Simulation summary

The reaction La-O-H* + SiCl4 → La-O-SiCl3* + HCl (next cycle's ligand exchange; following O-H* + LaCp3 → O-La(C5H5)2* + CpH and then O-La(C5H5)2* + H2O → O-La(C5H5)(OH)* + CpH and then O-La(C5H5)(OH)* + H2O → O-La(OH)2* + CpH; the grafted La is bonded to two O and two OH of the surface) on α-cristobalite SiO2(101) at a hydroxyl coverage of 4.9 nm⁻² (one OH per silanol Si) (in-plane supercell area of 1.63 nm²) was studied in transition-state theory on r2SCAN+rVV10 (remark: this method missed its lab check on barriers; a lower path may exist; the starting surface has a lower form), where its log k (k in s⁻¹) for crossing the barrier from an intermediate, 100 °C equals 6.3, its log k (k in s⁻¹) for crossing the barrier from an intermediate, 200 °C equals 7.7, its log k (k in s⁻¹) for crossing the barrier from an intermediate, 300 °C equals 8.6 and its log k (k in s⁻¹) for crossing the barrier from an intermediate, 400 °C equals 9.2.